Q: What does PET-MAD-S 1.6+D3(BJ) (machine-learned potential) give for ferroelectric lithium tantalate (R3c, no. 161) (remark: without LO-TO splitting)?
A: The maximum zone-center phonon frequency (no LO-TO splitting) is 914 1/cm.